Simulation summary

[DFT-r2SCAN] MoO₃ (molybdenum trioxide) [Pbcn, #60], (001) slab: surface energy = 0.3 J m⁻²
[r2SCAN+rVV10] KMoSbO5 [P21/c], (120) surface: surface energy = 0.4 J m⁻²
[DFT-r2SCAN] ordered PbTe₀.₅S₀.₅ [Pmn2₁, #31], (121) slab: surface energy = 0.3 J m⁻²
[DFT-r2SCAN] AgScSe₂ [P3̄m1, #164], (101̄3) slab (remark: perhaps lowered by a distortion): surface energy = 0.5 J m⁻²
[DFT-r2SCAN] TaNi₂B₂ [I4/mmm, #139], (103) slab: surface energy = 2.9 J m⁻²
[r2SCAN+rVV10] InSb3Te6 [P21/m], (100) surface (remark: may be polar): surface energy = 0.3 J m⁻²
[DFT-r2SCAN] RbTlZnSiTe₄ [I222, #23], (110) slab (remark: may be polar): surface energy = 0.5 J m⁻²
[DFT-r2SCAN] RuIr₂ZnGa₂Ge₂ [Pnna, #52], (103) slab: surface energy = 1.5 J m⁻²
[DFT-r2SCAN] BeSiF₆ [R3̄, #148], (011̄2) slab: surface energy = 0.3 J m⁻²
[r2SCAN+rVV10] PbBiTeI₃ [P4̄m2, #115], (101) slab: surface energy = 0.2 J m⁻²
[DFT-r2SCAN] Pd₃Pb₂Sb [P6₃/mmc, #194], (112̄2) slab: surface energy = 0.8 J m⁻²
[r2SCAN+rVV10] Rb₂CdGeTe₄ [Fddd, #70], (013) slab: surface energy = 0.2 J m⁻²
[DFT-r2SCAN] pyrochlore indium germanate, (110) slab: surface energy = 2.1 J m⁻²
[DFT-r2SCAN] Mg₂RhSi₂ [C2/m, #12], (201̄) slab: surface energy = 1.0 J m⁻²
[DFT-r2SCAN] GeSiB38As38 [P3], (10-11) surface (remark: may be polar): surface energy = 1.7 J m⁻²
[r2SCAN+rVV10] RhPS [P2₁3, #198], (100) slab: surface energy = 1.6 J m⁻²
[DFT-r2SCAN] Ba₂AlTaO₆ (barium aluminum tantalate) [Fm3̄m, #225], (110) slab: surface energy = 1.2 J m⁻²
[DFT-r2SCAN] Zr₂Mo₂C₃ [C2/m, #12], (101) slab: surface energy = 2.2 J m⁻²
[DFT-r2SCAN] Cs₂VSe₃ [Cmcm, #63], (201) slab: surface energy = 0.2 J m⁻²
[DFT-r2SCAN] Ca₂Pb₃O₈ [C2/m, #12], (511) slab: surface energy = 0.6 J m⁻²
[DFT-r2SCAN] Cu₂HgTiSe₄ [P4̄2m, #111], (100) slab: surface energy = 0.4 J m⁻²
[DFT-PBEsol] Os₄AlSi₃ [P4/mmm, #123], (111) slab: surface energy = 2.5 J m⁻²
[DFT-r2SCAN] Cs3VO4 [Pnma], (011) surface: surface energy = 0.2 J m⁻²
[DFT-r2SCAN] ZnBe3Te4 [I-42m], (110) surface: surface energy = 0.4 J m⁻²